Simulation summary

LiCNS(010) surface (space group Pnma), t<sub>film</sub> = 9.1 Å by r2SCAN => electron affinity (EA) 2.13 eV